First-principles data

In4RhCu (space group I422); r2SCAN meta-GGA; heat of formation: -0.23 eV/atom
RhPdZnGe (space group No. 99); BEEF-vdW; heat of formation: -0.41 eV/atom
Cu2IrGa (space group No. 123); DFT (PBEsol); heat of formation: -0.20 eV/atom
ZrNbSe4 (space group I-4m2); HSE06 hybrid DFT (remark: doubtful: it includes the strain energy of another functional's geometry); heat of formation: -0.97 eV/atom
Nb2CdCl6 (space group No. 12); r2SCAN+D3(BJ); heat of formation: -1.37 eV/atom
LiAlTe2 (space group I4/mcm); SG4; heat of formation: -0.55 eV/atom
Ti2NP (space group R3m); DFT (PBEsol); heat of formation: -1.55 eV/atom
Rb2SnGeSbBi (space group Cm); r2SCAN meta-GGA; heat of formation: -0.32 eV/atom
ZrRuNiMg (space group F-43m); BEEF-vdW; heat of formation: -0.37 eV/atom
VPd2Cu (space group No. 123); SevenNet-l3i5 (machine-learned potential); heat of formation: -0.24 eV/atom
MnPd3O6 (space group No. 65); r2SCAN+rVV10; heat of formation: -0.93 eV/atom
ordered Hf0.5Ti0.5NbSe4 (space group No. 12); optPBE-vdW; heat of formation: -1.03 eV/atom
TiGeO4 (space group No. 119); HSE06 hybrid DFT; heat of formation: -2.45 eV/atom
Nb6CN5 (space group P-31m); vdW-DF-cx (remark: doubtful: it includes the strain energy of another functional's geometry); heat of formation: -1.42 eV/atom
KCdSbBr5Cl (space group No. 1); DFT (PBEsol); heat of formation: -1.12 eV/atom
chalcopyrite MgSiP2 (space group I-42d); PET-OMat-S (machine-learned potential); heat of formation: -0.43 eV/atom
TiTaB2 (space group No. 38); OFR2; heat of formation: -0.88 eV/atom
ScTiP2 (space group No. 141); DFT-LDA (remark: doubtful: it includes the strain energy of another functional's geometry); heat of formation: -1.37 eV/atom
Li3NbSeTe3 (space group No. 160); DFT (PBEsol); heat of formation: -0.62 eV/atom
AsBi3P2 (space group No. 8); HSE06+D3(BJ); heat of formation: 0.12 eV/atom
Y2RhNi (space group No. 123); r2SCAN meta-GGA; heat of formation: -0.61 eV/atom
LiCuAl2O4 (space group No. 166), superlattice with 1/1 periodicity; r2SCAN meta-GGA; heat of formation: -2.56 eV/atom
KHgF (space group No. 129); HSE06 hybrid DFT (remark: doubtful: it relaxed to a cell whose proportions differ from the given one's by over 8%); heat of formation: -1.80 eV/atom
ordered Sn1.5Si0.5Pb3 (space group No. 160); r2SCAN+rVV10; heat of formation: 0.25 eV/atom
NbPt3 (space group P4/mmm); DFT (PBEsol); heat of formation: -0.45 eV/atom
Hf2MoAl3 (space group No. 166); rMS-RPBEl; heat of formation: -0.39 eV/atom
B2NP (space group No. 156); N12; heat of formation: -0.29 eV/atom
Ba3Mg3Sb2AsH3 (space group No. 146); WC; heat of formation: -0.79 eV/atom
Si10GeC (space group No. 8); optB88-vdW (remark: doubtful: it includes the strain energy of another functional's geometry); heat of formation: 0.14 eV/atom
Sr2CaBN3 (space group No. 123); DFT (PBEsol); heat of formation: -1.06 eV/atom
Rb2LiIrCl6 (space group No. 87); optB88-vdW (remark: doubtful: it includes the strain energy of another functional's geometry); heat of formation: -1.63 eV/atom
HfRhPtMg (space group No. 119); HSE06 hybrid DFT; heat of formation: -1.08 eV/atom